First-principles data

With rev-vdW-DF2, we obtain for subsurface interstitial C under the Si-terminated MnP-type RhSi(011) surface (axis order b < a < c, 1.3 nm⁻² of C, most stable site (depth 2.15–4.3 Å)) (remark: a whole plane shifted sideways, so it may depend on the slab's size) a height h of C above the top atoms of the bare surface of -4.29 Å, a C–Rh NN distance of 1.92 Å, a C–Si NN distance of 1.94 Å and a Bader net atomic charge Q(C) of -1.05 e.